Computed values

- Fr2TlAlCl6 (Fm-3m): r2SCAN+rVV10 electron effective mass 0.47 mₑ
- TlMnInBr4 (P21/m): HSE maximum absolute site-projected moment within Mn spheres 4.39 μB
- Sb2Se (C2/m): r2SCAN+rVV10 bulk modulus K 42 GPa
- V4C2AsS (P-6m2): r²SCAN (remark: metallic, and in good metals electrons carry most of the heat) Pugh's ductility index (B/G) 1.68, longitudinal elastic wave velocity (v_l) 7.94 km s⁻¹, shear sound velocity 4.57 km s⁻¹, v_m 5.08 km s⁻¹, Debye temperature 670 K, theoretical minimum κ_L 1.9 W/(m·K)
- Fe-Ir compound FeIr₈ (I4/mmm): r²SCAN intraband plasma frequency 5.35 eV, √⟨v_F²⟩ 4.12 ×10⁵ m/s, λ × ρ_0 8.00 ×10⁻¹⁶ Ω m², plasma frequency along the direction where it is lowest 5.32 eV, ω_p,max 5.40 eV, product of resistivity and electron mean free path along the most favourable axis 7.43 ×10⁻¹⁶ Ω m²
- Ta-Mn-Al compound Ta₃Mn₄Al (P4/mmm): r²SCAN total spin magnetic moment with spin-orbit coupling 5.58 μB per formula unit
- Pd-Ta-In compound Pd₂TaIn (P4/mmm): r²SCAN mean Bader charge on palladium atoms -0.78 e, mean Bader charge on tantalum atoms 1.07 e, mean Bader charge on indium atoms 0.48 e
- CrCaGe₂O₆ (P2₁/c): r2SCAN+U hole effective mass along b 5.3 mₑ
- PtRh5Te8 (F-43m): r²SCAN DOS(E_F) 0.50 per eV per atom
- cesium tin antimonide Cs₂SnSb (Pmc2₁): r2SCAN+rVV10 Sb 5s orbital occupancy per atom 1.7, barycentre of the filled part of the Sb 5s band referenced to the valence band edge E_v -9.03 eV, Sb 5p orbital occupancy per atom 4.1, barycentre of the filled part of the Sb 5p band referenced to the valence band edge E_v -2.10 eV
- Sr-Cu-Sn compound SrCuSn₃ (Cmcm): r²SCAN Cu 3d orbital occupancy per atom 9.8, Cu 3d-band center vs. E_F (occupied states) -3.62 eV, Sn 5s orbital occupancy per atom 1.5, Sn 5s-band center vs. E_F (occupied states) -7.55 eV, Sn 5p orbital occupancy per atom 3.0, Sn 5p-band center vs. E_F (occupied states) -2.83 eV
- Pd₇MnSb₂Te₂ (I4/mmm): r²SCAN E_f -0.37 eV per atom